| Crystal | Symmetry | Case | Functional | Result |
|---|---|---|---|---|
| BiSb3Se2Te4 | Cm | - | PET-OMAD-S (machine-learned potential) | incompressibility 31 GPa |
| Cs3HBr2 | P-6m2, #187 | (11-20) face, 4.9-Å-thick slab | HSE06@PBE | IP 4.60 eV |